Computed values

- double perovskite Sr2AlTaO6 (Fm-3m), Fe substituting for Ta, 1 in 4: HSE06 lattice constant a 7.724 Å, mean distance from the doped site to its 6 nearest neighbours 1.863 Å, change in volume per atom -2.096 %
- pseudowollastonite-type strontium metasilicate, Au atom occupying a Si lattice site (Au_Si) (site 2 of 2), substituted fraction x = 1/6: MS0 (remark: doubtful: it includes the strain energy of another functional's geometry) substitution energy 11.0 eV
- Ga4La3Cl (I4/mcm), Ge atom occupying a Ga lattice site (Ge_Ga), substituted fraction x = 1/16: PBEsol substitution energy -0.3 eV
- Cs2PdAuO4 (Amm2): PBEsol lowest optical phonon at the zone centre (negative if imaginary) 46.75 cm⁻¹
- BeZn2SSe2 (Imm2), (100) surface, 3.8 Å film: HSE06 theoretical smallest direct gap 3.813 eV
- ordered Ga0.8Al0.2As (Cm), (010) facet, 4.0 Å thick: r2SCAN electron affinity 3.6 eV
- AlPdMg3 (Pmmn): PET-MAD-S 1.6 (machine-learned potential) elastic Debye temperature 348.1 K
- Mn2LaSiN (Cmcm), (100) facet, 5.7 Å thick: r2SCAN (remark: not the ground state; doubtful: it includes the strain energy of another functional's geometry) surface energy 1.6 J/m2
- Ta2WMo8 (C2/m), (100) surface, 15.5 Å film: PBEsol work function 4.1 eV
- GaZn2LiO4 (I-42m): r2SCAN lattice constant a 4.507 Å, lattice constant c 8.872 Å
- delafossite CoPdO2, neutral C interstitial (C_i), supercell size: 28 atoms: r2SCAN density of states within about 0.4 eV of the Fermi level 0.196 states/eV per atom
- TaS2 (R-3m), Mg substituting for Ta, 1 in 8: r²SCAN+rVV10 (remark: doubtful) density of states within about 0.4 eV of the Fermi level 0.355 states/eV per atom
- TaZrAlO6 (P42nm), neutral vacancy on the O sublattice (V_O) (site 3 of 3), pure-element reservoirs, 36-atom supercell: r2SCAN defect formation energy 7.1 eV
- Ni2RhRu (I-4m2): HSE12s density of states within about 0.2 eV of the Fermi level 0.710 states/eV per atom, mean Fermi velocity 4.684 10⁵ m/s
- WIr5Al4 (P4/mmm), (110) surface, 6.2 Å film: PBEsol surface energy 2.6 J/m2
- In3AuRh2Y3 (P31m), neutral In on the Rh site (In_Rh), supercell size: 27 atoms: r2SCAN mean outward shift of the defect site's first shell of neighbours 0.126 Å, largest shift of a host atom 0.159 Å
- Ta2MoO6 (P42/mnm): LDA (remark: doubtful: it includes the strain energy of another functional's geometry) energy of formation -2.8 eV/atom
- CaHgO2 (P63/mmc): r2SCAN volume 17 Å³/atom
- Al4NiRh2 (R-3m), (11-20) facet, 10.3 Å thick: r²SCAN+rVV10 density of states within about 0.2 eV of the Fermi level 0.416 states/eV per atom
- ZnCuLa2Si2 (P-6m2): r²SCAN+SOC density of states within about 0.2 eV of the Fermi level 0.741 states/eV per atom
- AgPd2Sr2 (P4/mbm), (100) facet, 14.8 Å thick: LDA (remark: doubtful: it includes the strain energy of another functional's geometry) surface energy 0.9 J/m2
- ordered CdS0.5Se0.5 (P-4m2), P atom occupying a Se lattice site (P_Se), substituted fraction x = 1/8: r2SCAN substitution energy 2.3 eV
- CaY2AlO (P4/mmm): r2SCAN bulk modulus 78 GPa
- Al2Zn3Cu4 (P-3m1), (10-10) facet, 3.6 Å thick: PET-OMat-S (machine-learned potential) surface energy 1.2 J/m2